Relaxed structures from a DFT study of the etch step SF6(g) → 3 F (each on 1 Ta) + SF3 (near the surface, with no covalent bond to it), where the SF3 is held as a cation (SF6 breaking its S-F bond) on bare θ-TaN(0001), ending in Ta

They can include metastable forms and reference structures, such as a clean host or a free molecule. Learned potentials proposed many of the starting structures, and made any amorphous part.

A slab (F6N36STa48), relaxed in r2SCAN+rVV10 with the first 36 atoms held:
91
Lattice="10.1499 0 0 -5.0749 8.79 0 0 0 27.5" pbc="T T F"
Ta 0 0 6
Ta 5.075 0 6
Ta 2.537 1.465 6
Ta 7.612 1.465 6
Ta 0 2.93 6
Ta 5.075 2.93 6
Ta -2.537 4.395 6
Ta 2.537 4.395 6
Ta 0 5.86 6
Ta 5.075 5.86 6
Ta -2.537 7.325 6
Ta 2.537 7.325 6
N 3.383 0 7.44
N 8.458 0 7.44
N 0.846 1.465 7.44
N 5.921 1.465 7.44
N -1.692 2.93 7.44
N 3.383 2.93 7.44
N 0.846 4.395 7.44
N 5.921 4.395 7.44
N -1.692 5.86 7.44
N 3.383 5.86 7.44
N -4.229 7.325 7.44
N 0.846 7.325 7.44
Ta 0 0 8.88
Ta 5.075 0 8.88
Ta 2.537 1.465 8.88
Ta 7.612 1.465 8.88
Ta 0 2.93 8.88
Ta 5.075 2.93 8.88
Ta -2.537 4.395 8.88
Ta 2.537 4.395 8.88
Ta 0 5.86 8.88
Ta 5.075 5.86 8.88
Ta -2.537 7.325 8.88
Ta 2.537 7.325 8.88
N 3.383 0 10.323
N 8.458 0 10.322
N 0.846 1.465 10.323
N 5.921 1.465 10.323
N -1.692 2.93 10.322
N 3.383 2.93 10.323
N 0.846 4.395 10.323
N 5.921 4.395 10.323
N -1.692 5.86 10.322
N 3.383 5.86 10.323
N -4.229 7.325 10.322
N 0.846 7.325 10.323
Ta 0 0 11.769
Ta 5.075 0 11.77
Ta 2.537 1.465 11.77
Ta 7.612 1.465 11.769
Ta 0 2.93 11.769
Ta 5.075 2.93 11.77
Ta -2.537 4.395 11.77
Ta 2.538 4.395 11.771
Ta 0 5.86 11.769
Ta 5.075 5.86 11.769
Ta -2.538 7.325 11.77
Ta 2.538 7.325 11.769
N 3.383 0 13.178
N 8.459 0 13.177
N 0.845 1.465 13.178
N 5.921 1.465 13.178
N -1.692 2.93 13.178
N 3.383 2.93 13.178
N 0.846 4.395 13.178
N 5.922 4.395 13.178
N -1.692 5.859 13.177
N 3.384 5.86 13.179
N -4.229 7.325 13.178
N 0.846 7.325 13.178
Ta 0 -0.001 14.645
Ta 5.074 0.001 14.646
Ta 2.537 1.465 14.647
Ta 7.612 1.464 14.644
Ta 0 2.929 14.645
Ta 5.074 2.931 14.645
Ta -2.538 4.395 14.649
Ta 2.537 4.396 14.646
Ta 0.001 5.862 14.643
Ta 5.075 5.86 14.645
Ta -2.536 7.326 14.645
Ta 2.537 7.326 14.646
F -2.26 4.487 17.862
F -0.772 2.848 18.169
F 7.219 2.484 18.577
S -1.869 3.538 19.07
F -0.808 4.596 19.547
F 7.184 4.229 19.96
F -1.481 2.597 20.267

A slab (F6N36STa48), relaxed in r2SCAN+rVV10 with the first 36 atoms held:
91
Lattice="10.1499 0 0 -5.0749 8.79 0 0 0 27.5" pbc="T T F"
Ta 0 0 6
Ta 5.075 0 6
Ta 2.537 1.465 6
Ta 7.612 1.465 6
Ta 0 2.93 6
Ta 5.075 2.93 6
Ta -2.537 4.395 6
Ta 2.537 4.395 6
Ta 0 5.86 6
Ta 5.075 5.86 6
Ta -2.537 7.325 6
Ta 2.537 7.325 6
N 3.383 0 7.44
N 8.458 0 7.44
N 0.846 1.465 7.44
N 5.921 1.465 7.44
N -1.692 2.93 7.44
N 3.383 2.93 7.44
N 0.846 4.395 7.44
N 5.921 4.395 7.44
N -1.692 5.86 7.44
N 3.383 5.86 7.44
N -4.229 7.325 7.44
N 0.846 7.325 7.44
Ta 0 0 8.88
Ta 5.075 0 8.88
Ta 2.537 1.465 8.88
Ta 7.612 1.465 8.88
Ta 0 2.93 8.88
Ta 5.075 2.93 8.88
Ta -2.537 4.395 8.88
Ta 2.537 4.395 8.88
Ta 0 5.86 8.88
Ta 5.075 5.86 8.88
Ta -2.537 7.325 8.88
Ta 2.537 7.325 8.88
N 3.384 0 10.323
N 8.458 0 10.322
N 0.846 1.465 10.323
N 5.921 1.465 10.323
N -1.692 2.93 10.323
N 3.383 2.93 10.323
N 0.846 4.395 10.322
N 5.921 4.395 10.323
N -1.692 5.859 10.322
N 3.383 5.86 10.322
N -4.229 7.325 10.322
N 0.846 7.325 10.323
Ta 0 0 11.77
Ta 5.075 0 11.77
Ta 2.537 1.465 11.769
Ta 7.612 1.465 11.769
Ta 0 2.93 11.769
Ta 5.075 2.93 11.77
Ta -2.538 4.395 11.77
Ta 2.537 4.395 11.77
Ta 0 5.86 11.769
Ta 5.075 5.86 11.769
Ta -2.537 7.325 11.769
Ta 2.538 7.325 11.769
N 3.384 0 13.177
N 8.458 0 13.177
N 0.846 1.466 13.178
N 5.921 1.464 13.177
N -1.692 2.931 13.179
N 3.382 2.929 13.178
N 0.846 4.395 13.178
N 5.921 4.395 13.179
N -1.691 5.859 13.179
N 3.383 5.86 13.178
N 0.846 7.324 13.178
N 5.92 7.325 13.178
Ta 0 0 14.646
Ta 5.076 0 14.646
Ta 2.537 1.465 14.645
Ta 7.613 1.463 14.644
Ta 0 2.928 14.644
Ta 5.073 2.929 14.645
Ta 2.537 4.394 14.647
Ta 0.001 5.863 14.644
Ta 5.073 5.86 14.645
Ta -2.535 7.328 14.643
Ta 2.538 7.325 14.645
Ta -2.538 4.396 14.651
F -2.465 4.713 17.746
F -1.313 2.934 18.448
F 6.614 2.854 18.367
S 7.67 3.804 19.049
F 6.502 4.68 19.634
F -1.425 4.761 19.715
F 7.655 2.907 20.338
